Calculated properties

Formula & Space group & System & Theory & Remark & Result & measured \\
\hline
KScC2O6 & R-3, No. 148 & - & r2SCAN & - & average volume per atom 12.8 Å³/atom & - \\
C$_2$HgN$_2$ & I-42d & [110]–[001] shear strain: +4.5% & rev-vdW-DF2 & doubtful: it relaxed to a cell whose proportions differ from the given one's by over 8% & calculated band gap 4.35 eV & - \\
Rb4CuAgP2 & Cm & - & PET-OMat-S (machine-learned potential) & - & average volume per atom 31.5 Å³/atom & - \\
VNiO$_3$ & R-3 & - & GAM & doubtful & calculated band gap 0.00 eV & - \\
MnSnO$_4$ & P2$_1$/c & - & PBEsol & doubtful & hole effective mass (harmonic mean over directions) 6.164 m_e & - \\
Mn$_2$CaC$_2$ & Fddd & ferromagnetic (010) sheets with alternating magnetization & PBEsol & - & DOS within ~0.2 eV of E$_F$ 1.103 states/eV per atom; maximum spin magnetic moment on a single atom 0.000 μ_B; E − E$_{FM}$ (FM-initialized reference) 36.99 meV per Mn atom & - \\
PtIr$_3$Nb$_4$ & P2/m & at p = 2.5 GPa & r2SCAN & - & distance from platinum to the furthest atom in its first coordination sphere 2.844 Å; relative volume change -0.913 % & - \\
chalcopyrite ZnGeAs$_2$ & - & +2% (100) biaxial strain & r2SCAN & - & calculated smallest valence-to-conduction band gap at the same k-point 0.354 eV & unstrained ZnGeAs2 (chalcopyrite, I-42d): band gap = 1.15 eV (300 K) \\
Pd2AuGa & P42/mmc & - & PET-OMat-S (machine-learned potential) & - & elastic tensor component C$_{11}$ 140.3 GPa; elastic tensor component C$_{12}$ 149.4 GPa; elastic tensor component C$_{13}$ 119.4 GPa; elastic tensor component C$_{33}$ 200.5 GPa; elastic tensor component C$_{44}$ 56.43 GPa & - \\
PtV$_8$ & I4/mmm & - & r2SCAN & - & bulk modulus B 212 GPa & - \\
SnClI & Pnma & - & r2SCAN+rVV10 & - & average volume per atom 31.6 Å³/atom & - \\
AgAu & P2$_1$/m & - & WC & - & DOS within ~0.2 eV of E$_F$ 0.259 states/eV per atom; average Fermi velocity 11.61 10⁵ m/s & - \\
VMn4Mo5 & P4/mmm & - & PET-OMat-S (machine-learned potential) & - & average volume per atom 13.6 Å³/atom & - \\
In5GaNAs5 & Cm & at 4 GPa & LAK & - & DOS within ~0.4 eV of E$_F$ 0.071 states/eV per atom & - \\
Pd$_7$Fe & Fm-3m & - & TM & - & DOS within ~0.2 eV of E$_F$ 1.198 states/eV per atom; degree of spin polarisation around E$_F$ -41.32 %; maximum spin magnetic moment on a single atom 3.358 μ_B & - \\
OsCuBa$_2$O$_6$ & I4/m & - & SevenNet-0 (machine-learned potential) & - & average volume per atom 14.0 Å³/atom & - \\